Computed values

| Crystal | Case | Functional | Remark | Result |
|---|---|---|---|---|
| a-(Al2O3)0.435(GeO2)0.473(Y2O3)0.092 | - | r2SCAN+rVV10 | a learned potential made the glass | density 3.934 g/cc; Young's modulus of elasticity 115.200 GPa; ⟨CN_cation⟩ 4.796; mean bond length ⟨d⟩ 1.891 Å; E_form -2.777 eV per atom |
| amorphous Zr84Hf10La6 oxynitride with 8% N | - | r2SCAN+rVV10 | a learned potential made the glass | harmonic heat capacity at 500 K 0.488 J g⁻¹ K⁻¹; harmonic heat capacity at 600 K 0.503 J g⁻¹ K⁻¹ |
| a-(SiO2)0.52(GeO2)0.48 | - | r2SCAN | a learned potential made the glass | static relative permittivity 4.415 |
| amorphous Si3N4 | Eu on Si's site, mean over sites | HSE06 | this method missed its lab check in oxides; a learned potential made the glass; only 1 of 6 sites gave a value | vertical level position in the gap measured from EV, charge change -1 to 0 0.57 eV; unrelaxed charge transition level, energy below E_CBM, -1 → 0 in the -1 geometry 3.57 eV |